Simulation summary

Cl on the O site of an amorphous Al2O3 film stacked between Ru(0001) electrodes, interface #1, 8.4 Å from the electrode's outermost atomic layer, in amorphous Al2O3, CN = 3 (Al), 10.5×10¹³/cm² by DFT-HSE06 (remark: one site in one model; includes another atom's leaving its site; includes a wider rearrangement of the stack; a lone defect's would differ; run without spin; not checked against measurements) => E_f at the electrode's E_F (Cl2 and O2 molecule references) 1.00 eV
La on Hf's site in a stack of amorphous HfO2 between TiN(001) electrodes, 5.4 Å from the electrode's outer plane at interface 1, in the amorphous HfO2, at a site bonded to 6 O, 8.6×10¹³ per cm² by DFT-HSE06 (remark: one site in one model; a hybrid's energy for a metal is a doubtful reference; not checked against measurements) => formation energy E_form at the metal electrode's Fermi level (chemical potentials from dhcp La and hcp Hf) 0.63 eV